Simulation summary

MnCu5As in P4/mmm, at 20 GPa by PBEsol+SOC => density of states within about 0.2 eV of the Fermi level 0.533 states/eV per atom, largest spin moment on one atom 3.440 μB, largest orbital moment on one atom, in size 0.008 μB
TiWPt2Al4 in Pmm2, -3% biaxial strain in the (001) plane by r²SCAN => longest distance from Pt to its first shell of neighbours 2.893 Å, strain normal to the (001) plane 2.640 %
Ca2Au2Ag3 in C2/m by PET-MAD-S 1.6 (machine-learned potential) => shear modulus (Hill average) 22.07 GPa, Young's modulus (Hill average) 59.26 GPa, Poisson's ratio (Hill average) 0.342, longitudinal speed of sound in a polycrystal 3.252 km/s, transverse speed of sound in a polycrystal 1.592 km/s, elastic Debye temperature 190.8 K
Hg2PoTe in P4/mmm, +3% uniaxial strain along [110], other dimensions held by GGA-PBEsol => density of states within about 0.2 eV of the Fermi level 0.595 states/eV per atom, mean Fermi velocity 7.990 10⁵ m/s, uniaxial stress, positive in tension 2.591 GPa
RuCo8 in I4/mmm by r²SCAN => density of states within about 0.2 eV of the Fermi level 0.679 states/eV per atom, spin polarisation near the Fermi level -55.58 %, largest spin moment on one atom 1.960 μB
SiGe8C in R3m by r2SCAN+rVV10 (remark: doubtful: the k-mesh, or the interpolation on it, may be too coarse) => density of states within about 0.2 eV of the Fermi level 0.060 states/eV per atom
La2Ni4CoSi3 in P-4m2 by r²SCAN => lattice constant a 4.080 Å, lattice constant c 9.629 Å, density 6.793 g/cm³, mean distance to the nearest neighbour 2.512 Å, shortest distance from Co to its first shell of neighbours 2.370 Å, longest distance from Co to its first shell of neighbours 2.370 Å
C12H4P2Se2 in P-1, at 6 GPa by rVV10 (remark: doubtful: the cell isn't fully relaxed) => volume 11.3 Å³ per atom
Fr3KBr4 in Cmmm, +3% uniaxial strain along [010] by DD-r2SCANH => computed smallest direct gap 6.707 eV
Nb2Al in I4/mmm by r²SCAN => bulk modulus 156 GPa
BaPbZr2O6 in Amm2 by SevenNet-l3i5 (machine-learned potential) => volume 15.3 Å³ per atom
Ta4SnC2Se in P-6m2 by PET-MAD-S 1.6 (machine-learned potential) => volume 15.1 Å³ per atom